* IrAl (Pm-3m), slip by 1/2[1-11] on (110): RPBE on r2SCAN geometries (remark: not checked against measurements) fault energy after the whole slip (relaxed only along the normal) 1231 mJ/m²